First-principles data

## ZnInGaO4 (R3m), B on Ga's site, ordered model, charge +2, B relaxed off the site
DFT (PBEsol) results
interatomic distance between B and the 5th nearest of the oxygen atoms neighboring it or its starting position: 2.37 Å
B–O bond-stretching force constant (5th closest O atom among the neighbours of B and of its original site): 2.2 eV/Å²

## a 4-atom Sb cluster on α-cristobalite SiO2(101) with 4.9 F per nm², lowest form found, unreacted with the surface
rev-vdW-DF2 results
remark: the same calculation in r2SCAN+rVV10 missed its lab check
cluster binding energy per atom vs. separated adatoms on the surface (positive = bound): 2.34 eV
energy required to detach a single atom from the cluster onto the bare surface as an isolated adatom: 3.84 eV
cluster binding energy per atom with respect to atoms in vacuum (> 0 if bound): 2.50 eV
energy cost of dividing into two surface-bound clusters with 2 and 2 atoms: 2.89 eV